Formula & System & Functional & Remark & Result \\
\hline
underdense amorphous InGaZnO$_{4}$ of density 5.24 g/cm³ & In atom (bonded to 5 O; 2.57 Å from the defect) at interstitial H (charge +1; as a hydroxyl; nearest metals Zn at 2.4 Å, In at 2.6 Å, Zn at 2.6 Å, Zn at 2.8 Å and In at 2.9 Å) & HSE06 on r2SCAN geometries & such values missed their lab check, which had only other elements; a learned potential made the glass & ¹¹⁵In NMR quadrupolar coupling parameter C_Q 260 MHz \\
amorphous In-Ga-Zn oxide (In:Ga:Zn = 4:2:3) & In atom (bonded to 5 O; 3.58 Å from the defect) at an O vacancy (charge +2; the missing O was bonded to 1 Ga and 2 Zn; nearest metals Zn at 2.0 Å, Ga at 2.1 Å, Zn at 2.3 Å, In at 3.5 Å and Ga at 3.6 Å) & LAK on r2SCAN geometries & such values missed their lab check, which had only other elements; a learned potential made the glass & ¹¹⁵In NMR quadrupolar coupling parameter C_Q 235 MHz \\
amorphous multicomponent oxide with In, Ga and Zn cations in a mole ratio of 2:1:1 & In atom (neighbours O at 2.05, 2.07, 2.19, 2.19 and 2.35 Å; nearest metal In at 3.21 Å; 2.08 Å from the defect) at an O vacancy (charge +2; the missing O was bonded to 1 In and 2 Ga; nearest metals In at 2.1 Å, Ga at 2.6 Å, Ga at 2.7 Å, Zn at 3.2 Å and In at 3.3 Å) & LAK on r2SCAN geometries & such values missed their lab check, which had only other elements; a learned potential made the glass & ¹¹⁵In NMR quadrupolar coupling parameter C_Q -355 MHz; quadrupolar asymmetry parameter η$_{Q}$ 0.86 \\
amorphous In-Ga-O with In:Ga = 1:1 & In atom (bonded to 6 O; 4.00 Å from the defect) at interstitial H (charge -1; as H on metal; nearest metals Ga at 1.7 Å, In at 2.0 Å, Ga at 3.3 Å, In at 3.3 Å and In at 3.4 Å) & LAK on r2SCAN geometries & such values missed their lab check, which had only other elements; a learned potential made the glass; usually not the lowest form at this charge & ¹¹⁵In NMR quadrupolar coupling parameter C_Q -84 MHz \\
amorphous In-Zn-O with In:Zn = 2:1 & In atom (bonded to 5 O; 3.87 Å from the defect) at an O vacancy holding one H (charge -1; as H on metal; the missing O was bonded to 3 In and 1 Zn; nearest metals In at 1.8 Å, In at 2.0 Å, Zn at 2.1 Å, In at 3.2 Å and In at 3.4 Å) & LAK on r2SCAN geometries & such values missed their lab check, which had only other elements; a learned potential made the glass; it may ionize in a larger cell; metals trap two of the electrons, and in HSE06 such forms are almost never as stable as charge +1; includes a lasting rearrangement of the glass & ¹¹⁵In NMR quadrupolar coupling parameter C_Q 231 MHz \\
amorphous In-Zn oxide (In:Zn = 1:1) & In atom (bonded to 5 O; 2.26 Å from the defect) at an O vacancy (charge +2; the missing O was bonded to 4 In; nearest metals In at 2.1 Å, In at 2.3 Å, In at 2.6 Å, In at 2.7 Å and Zn at 3.0 Å) & HSE06 on r2SCAN geometries & such values missed their lab check, which had only other elements; a learned potential made the glass; includes a lasting rearrangement of the glass & ¹¹⁵In NMR quadrupolar coupling parameter C_Q 163 MHz \\
amorphous In-Ga-Zn oxide (In:Ga:Zn = 1:2:1) & In atom (bonded to 6 O at 2.03 to 2.49 Å), defect-free, quenched sample 3 & LAK on r2SCAN geometries & such values missed their lab check, which had only other elements; a learned potential made the glass & ¹¹⁵In NMR quadrupolar coupling parameter C_Q -404 MHz \\
amorphous multicomponent oxide with In, Ga and Zn cations in a mole ratio of 10:1:1 & In atom (bonded to 7 O at 2.07 to 2.50 Å), defect-free, quenched sample 3 & r2SCAN with semicore states & such values missed their lab check, which had only other elements; a learned potential made the glass & ¹¹⁵In NMR quadrupolar coupling parameter C_Q -243 MHz \\